an H2O impurity (one molecule, intact or as two OH) in underdense amorphous InGaZnO<sub>4</sub> (5.24 g/cm³) (at a site beside a void where it rests at charge 0 as two hydroxyls, with O bonded to In at 2.06 Å, In at 2.09 Å, and O bonded to Zn at 2.02 Å, In at 2.33 Å, In at 2.38 Å, Fermi level at the conduction band minimum, against water vapour) was studied in HSE06 (remark: a learned potential made the glass; not checked against measurements, and a related check on crystals missed; without dispersion; one site in one model), where its energy required to form the defect in charge state 0 equals -0.68 eV. cyclo[CH2CH2CHCHCH] adsorbed on Mo(321) was studied in RPBE//rev-vdW-DF2 (remark: the same calculation in rev-vdW-DF2 missed its lab check), where its formation energy relative to CH<sub>4</sub>(g) and H<sub>2</sub>(g) equals 4.69 eV. Within rev-vdW-DF2, Rh(cod)Cp adsorbed on Rh(111) precovered with 10.2 H per nm² (1.57 nm² cell, cod: 1,5-cyclooctadiene) (remark: this method missed its lab check on clean surfaces) is found to have a formation energy (against Rh(cod)Cp(g)) of -1.36 eV and a coverage-induced change in adsorption energy from the clean surface (positive if weaker) of 0.18 eV. Within optB88-vdW//rev-vdW-DF2, SiCl adsorbed on Si-terminated C49-TiSi2(021) (axes a < c < b) (remark: the same calculation in rev-vdW-DF2 missed its lab check) is found to have a ΔE<sub>form</sub> with SiH<sub>4</sub>, HCl and H<sub>2</sub> gases as the energy reference of -1.42 eV. Co/Si-terminated CoSi<sub>2</sub>(110) with adsorbed CH<sub>2</sub>CN was studied in RPBE//rev-vdW-DF2 (remark: the same calculation in rev-vdW-DF2 missed its lab check), where its ΔE<sub>form</sub> with CH<sub>4</sub>, NH<sub>3</sub> and H<sub>2</sub> gases as the energy reference equals 3.66 eV. Ru(0001) with adsorbed CH<sub>2</sub>C(O)CHC(CH<sub>2</sub>)O was studied in rev-vdW-DF2 (remark: this method missed its lab check), where its ΔE<sub>form</sub> with CH<sub>4</sub>, H<sub>2</sub>O and H<sub>2</sub> gases as the energy reference equals 3.64 eV. Ni(111) with adsorbed NH was studied in optB88-vdW//rev-vdW-DF2 (remark: the same calculation in rev-vdW-DF2 missed its lab check), where its formation energy relative to NH<sub>3</sub>(g) and H<sub>2</sub>(g) equals -0.26 eV. Within DD-PBE0, one Cl atom replacing one O atom in amorphous Ga-Zn oxide (Ga:Zn atomic ratio 1:2) (at an O site originally bonded to Zn at 1.90 Å, Zn at 1.92 Å, Zn at 1.95 Å, Zn at 2.04 Å, Fermi level at the conduction band minimum, against ½Cl2 and ½O2) (remark: a learned potential made the glass; not checked against measurements; one site in one model; includes a lasting rearrangement of the glass) is found to have an energy required to form the defect in charge state +1 of 2.25 eV. Ir(CH2CHCH)(CO)3 adsorbed on Ir(211) was studied in rev-vdW-DF2 (remark: this method missed its lab check; some starts fell apart, so it may be short-lived), where its E<sub>form</sub> using solid Ir and CH<sub>4</sub>, H<sub>2</sub>O and H<sub>2</sub> gases as references equals 5.49 eV. atomic Co adsorbed on Co/Si-terminated CoSi(100) precovered with 15.4 Si per nm² (1.17 nm² cell) was studied in optB88-vdW//rev-vdW-DF2 (remark: the same calculation in rev-vdW-DF2 missed its lab check on clean surfaces; the surface itself rearranges; the layer rearranges into a higher form than its reference, and a lower one may exist), where its formation energy against Co(s) equals -1.14 eV and its coverage-induced change in adsorption energy from the clean surface (positive if weaker) equals -2.22 eV. CH<sub>2</sub>CH adspecies on the Si termination of TaSi<sub>2</sub>(10-12) was studied in r²SCAN+rVV10//rev-vdW-DF2 (remark: the same calculation in rev-vdW-DF2 missed its lab check), where its formation energy relative to CH<sub>4</sub>(g) and H<sub>2</sub>(g) equals 1.60 eV. N_O in a-Ga<sub>2</sub>O<sub>3</sub> (at an O site originally bonded to Ga at 1.86 Å, Ga at 1.90 Å, Ga at 1.92 Å, Fermi level at the conduction band minimum, against ½N2 and ½O2) was studied in HSE06 (remark: a learned potential made the glass; not checked against measurements, and a related check on crystals missed; a single hole may be bound too weakly; one site in one model), where its energy required to form the defect in charge state 0 equals 4.92 eV. N on O's site in amorphous In2O3 (at an O site originally bonded to In at 2.09 Å, In at 2.14 Å, In at 2.17 Å, Fermi level at the conduction band minimum, against ½N2 and ½O2) was studied in HSE06 (relaxed in HSE06) (remark: a learned potential made the glass; not checked against measurements, and a related check on crystals missed; one site in one model), where its energy required to form the defect in charge state +1 equals 4.17 eV and its energy required to form the defect in charge state 0 equals 4.38 eV. interstitial O in amorphous In-Ga-O with an In/Ga atomic ratio of 1/2 (at a site where it rests at charge 0 as a peroxide ion, with O bonded to Ga at 1.97 Å, Ga at 1.99 Å, and O bonded to Ga at 2.13 Å, In at 2.23 Å, Fermi level at the conduction band minimum, against ½O2) was studied in r²SCAN (remark: a learned potential made the glass; not checked against measurements, and a related check on crystals missed; one site in one model), where its energy required to form the defect in charge state 0 equals 1.04 eV and its energy required to form the defect in charge state -2 equals -0.72 eV. Within r²SCAN, molecular N<sub>2</sub> at an interstitial site in a-In-Zn-O (In:Zn atomic ratio 5:1) (mean over sites beside voids, Fermi level at the conduction band minimum, against N2 gas) (remark: a learned potential made the glass; not checked against measurements; without dispersion) is found to have an energy required to form the defect in charge state 0 of 0.97 eV. Within HISS, an interstitial N<sub>2</sub> molecule in amorphous In-Ga-Zn oxide (In:Ga:Zn = 3:1:1) (mean over sites beside voids, Fermi level at the conduction band minimum, against N2 gas) (remark: a learned potential made the glass; not checked against measurements; without dispersion) is found to have an energy required to form the defect in charge state 0 of 1.07 eV. an N vacancy near the Si<sub>3</sub>N<sub>4</sub>/polar-Al<sub>0.25</sub>Ga<sub>0.75</sub>N interfaces (3.7 Å into the amorphous Si3N4 from interface 2, the N face, (000-1), of Al0.25Ga0.75N against Si3N4, at a site bonded to 3 Si, Fermi level at the VBM of Al0.25Ga0.75N, against N2 molecules) was studied in HISS (remark: one site in one model; includes a wider rearrangement of the stack; not converged with the cell's size; not checked against measurements), where its formation energy of the -1 charge state equals 3.73 eV. BBB adspecies on the Al termination of Al<sub>3</sub>Ti(110) was studied in rev-vdW-DF2 (remark: this method missed its lab check; the surface itself rearranges), where its formation energy relative to BH<sub>3</sub>(g) and H<sub>2</sub>(g) equals -1.94 eV. CHCHCCH(ads) on hex. MoSi<sub>2</sub>(10-11) (Si-term.) was studied in RPBE//rev-vdW-DF2 (remark: the same calculation in rev-vdW-DF2 missed its lab check), where its formation energy relative to CH<sub>4</sub>(g) and H<sub>2</sub>(g) equals 5.27 eV. Within r²SCAN+rVV10//rev-vdW-DF2, cyclo[CH<sub>2</sub>CH<sub>2</sub>CH<sub>2</sub>CH<sub>2</sub>CH] on Al-terminated θ-CuAl<sub>2</sub>(001) (remark: the same calculation in rev-vdW-DF2 missed its lab check) is found to have a formation energy relative to CH<sub>4</sub>(g) and H<sub>2</sub>(g) of 3.97 eV. one Cl atom replacing one O atom in amorphous In-Zn oxide (In:Zn atomic ratio 1:5) (at an O site originally bonded to Zn at 1.96 Å, Zn at 1.99 Å, Zn at 2.01 Å, Zn at 2.09 Å, Fermi level at the conduction band minimum, against ½Cl2 and ½O2) was studied in HSE06 (remark: a learned potential made the glass; not checked against measurements; one site in one model; the ion has left its site, so it's more like an interstitial near a neutral vacancy; includes a lasting rearrangement of the glass), where its energy required to form the defect in charge state -1 equals 3.61 eV. Within rev-vdW-DF2, SiClI adspecies on the Si termination of NbSi<sub>2</sub>(10-12) (remark: this method missed its lab check; some starts fell apart, so it may be short-lived) is found to have a formation energy referenced to gas-phase HCl, SiH<sub>4</sub>, HI and H<sub>2</sub> of -2.37 eV. Within HSE06, a Ge vacancy near the interface of pseudomorphic Si0.75Ge0.25 on Si(001) (3.4 Å into the Si0.75Ge0.25 from interface 1, at a site bonded to 2 Ge + 2 Si, Fermi level at the VBM of Si0.75Ge0.25, against Ge) (remark: one site in one model; includes a wider rearrangement of the stack; not checked against measurements) is found to have a formation energy of the 0 charge state of 3.41 eV, a formation energy of the -1 charge state of 3.91 eV and a formation energy of the -2 charge state of 4.57 eV. Ti(CH3)2(NH3)Cp2 adsorbed on N/Ti-terminated TiN(100) was studied in r²SCAN+rVV10//rev-vdW-DF2 (remark: the same calculation in rev-vdW-DF2 missed its lab check), where its E<sub>form</sub> using solid Ti and CH<sub>4</sub>, NH<sub>3</sub> and H<sub>2</sub> gases as references equals 11.47 eV.